Calculated properties

| formula | symmetry | method | remark | PVO4–AsVO4 mixing energy (Cmcm endmembers as reference) [meV per atom] |
|---|---|---|---|---|
| AsPV2O8 | No. 38 | revTPSS | doubtful: it includes the strain energy of another functional's geometry | 7.501 |